Task: estimate the DFT-r2SCAN result for Y7Rh3 (P6_3mc).
Answer: lattice constant a 9.814 Å and lattice constant c 6.234 Å
Measurements on it find a = 9.775, c = 6.19 Å (Th7Fe3 type).

Q: What does DFT-PBEsol give for TiRuFeGe(110) surface (F-43m) (thickness t = 10.4 Å)?
A: The computed band gap is 0.00 eV.